crystal & symmetry & theory & remark & result \\
\hline
bilayer with indium oxybromide on top of hafnium diselenide & - & HSE06 with r2SCAN's spin-orbit shift & - & calculated bandgap of HfSe2 1.13 eV; calculated bandgap of InOBr 3.65 eV \\
orthorhombic ScAlN2(110) [wurtzite (10-10)] on orthorhombic GeAsSe(001), lattice match 2 & - & r2SCAN+rVV10 & - & work of separation W_sep 0.515 J/m²; shortest nearest-neighbor distance across the interface 2.61 angstrom; interface dipole potential step ΔV -0.627 eV \\
fcc gold(111) on cubic scandium dodecaboride (111) & - & r2SCAN+rVV10 & - & work of separation W_sep 2.82 J/m²; shortest nearest-neighbor distance across the interface 2.17 angstrom; work function of Au minus that of ScB12 0.0450 eV \\
hafnium oxide (010) [Pbca] on rhombohedral GST124(0001) & - & r2SCAN+rVV10 & - & work of separation W_sep 0.405 J/m²; shortest nearest-neighbor distance across the interface 2.91 angstrom; interface dipole potential step ΔV 0.648 eV \\
monolayer antimonene on Al(110) & - & r2SCAN+rVV10 with HSE06 band edges & this method failed a lab check: a barrier's change between two contacts, against spectra & n-type SBH 0.724 eV; p-type SBH 0.745 eV \\
trigonal gallium arsenate (0001) covered by face-centered cubic silver(111), lattice match 3 & - & r2SCAN+rVV10 with HSE06 band edges & this method failed a lab check: a barrier's change between two metals on one substrate & n-type SBH 1.05 eV; p-type SBH 4.26 eV \\
Pm-3m Ni3Ge(110) on Ia-3 Sc2O3(110) & - & r2SCAN+rVV10 & - & shortest nearest-neighbor distance across the interface 1.86 angstrom; interface dipole potential step ΔV 1.58 eV \\
orthorhombic dicalcium silicate (100) covered by face-centered cubic silver(110) & - & r2SCAN+rVV10 with HSE06 band edges & this method failed a lab check: a barrier's change between two metals on one substrate & n-type SBH 2.94 eV; p-type SBH 2.99 eV \\
rhodium in contact with AlGaSb2(110) & - & r2SCAN & - & interfacial energy per unit area (γ_int) -0.900 J/m² \\
hexagonal InGaO3(10-12) on tetragonal silver gallium selenide (110), lattice match 2 & - & r2SCAN+rVV10 with HSE06 band edges & - & valence band discontinuity ΔE_v (positive if higher in InGaO3) -2.54 eV; conduction band discontinuity ΔE_c (positive if higher in InGaO3) -0.627 eV \\
trigonal silica(01-11) on titanium dioxide (100) [P42/mnm] & - & r2SCAN+rVV10 with HSE06 band edges & - & valence band discontinuity ΔE_v (positive if higher in SiO2) -1.15 eV; conduction band discontinuity ΔE_c (positive if higher in SiO2) 3.34 eV \\
fcc gold(110) on α-BaCu2S2(101) & - & r2SCAN+rVV10 & this method failed a lab check: work of separation & work of separation W_sep 1.46 J/m² \\
sillenite bismuth silicon oxide (100) on tetragonal barium orthoplumbate (001) & - & r2SCAN+rVV10 with HSE06 band edges & - & valence band discontinuity ΔE_v (positive if higher in Bi12SiO20) 0.0186 eV; conduction band discontinuity ΔE_c (positive if higher in Bi12SiO20) 0.979 eV \\
Al3Ir/amorphous alumina & - & r2SCAN & a learned potential made the glass; this method failed a lab check: effective work function on HfO₂ & EWF 3.71 eV \\
In0.1875Al0.125Ga0.6875As/Al0.25Ga0.75As0.9375Sb0.0625 heterojunction, coherently strained to (001)-oriented GaAs & - & HSE06 with spin–orbit coupling & - & conduction band discontinuity ΔE_c (positive if higher in Al0.25Ga0.75As0.9375Sb0.0625) 0.224 eV; valence band discontinuity ΔE_v (positive if higher in In0.1875Al0.125Ga0.6875As) 0.0356 eV; calculated bandgap of In0.1875Al0.125Ga0.6875As 1.23 eV; calculated bandgap of Al0.25Ga0.75As0.9375Sb0.0625 1.49 eV \\
trigonal SrMg2As2(0001) covered by fcc gold(111) & - & r2SCAN+rVV10 with HSE06 band edges & this method failed a lab check: a barrier's change between two metals on one substrate & n-type SBH 1.03 eV; p-type SBH 0.831 eV \\
rhombohedral gallium fluoride (01-12) on ferroelectric orthorhombic hafnium oxide (100) & - & r2SCAN+rVV10 with HSE06 band edges & - & valence band discontinuity ΔE_v (positive if higher in GaF3) -2.08 eV; conduction band discontinuity ΔE_c (positive if higher in GaF3) -0.359 eV \\
P6/mmm VB2(10-12) on P4/nmm InBi(001) & - & r2SCAN+rVV10 & - & work of separation W_sep 1.96 J/m²; shortest nearest-neighbor distance across the interface 2.43 angstrom; work function of VB2 minus that of InBi -0.576 eV \\
Ni3Te2 & P21/m & r2SCAN+rVV10 & - & magnetization M 0.1 μ_B/atom \\
β-AlGaO3/β-(AlxGa1−x)2O3 (x = 0.25) heterojunction, coherently strained to (−201)-oriented β-Al0.5Ga1.5O3 & - & a dielectric-dependent hybrid with spin–orbit coupling & - & conduction band discontinuity ΔE_c (positive if higher in β-Al0.5Ga1.5O3) -0.506 eV; calculated bandgap of β-AlGaO3 6.23 eV; calculated bandgap of β-Al0.5Ga1.5O3 5.55 eV \\
1L-ZrS3 in contact with tantalum diselenide & - & r2SCAN+rVV10 & - & unrelaxed interfacial cleavage energy 0.279 J/m²; interfacial separation d_int 3.38 angstrom; WF of the contact 5.59 eV; change in vacuum level upon adsorption of the 2D material -0.0677 eV \\
loellingite iron diarsenide (010) on cuprite cuprous oxide (111) & - & r2SCAN+rVV10 & - & work of separation W_sep 1.73 J/m²; shortest nearest-neighbor distance across the interface 2.07 angstrom; interface dipole potential step ΔV 0.377 eV \\
tetragonal trinickel phosphide (101) on monoclinic niobium pentoxide (001) & - & r2SCAN+rVV10 & - & shortest nearest-neighbor distance across the interface 1.65 angstrom; interface dipole potential step ΔV -0.391 eV \\
monoclinic Ga4GeO8(20-1) on hexagonal tungsten diselenide (0001) & - & r2SCAN+rVV10 with HSE06 band edges & - & valence band discontinuity ΔE_v (positive if higher in Ga4GeO8) -4.45 eV; conduction band discontinuity ΔE_c (positive if higher in Ga4GeO8) -1.62 eV \\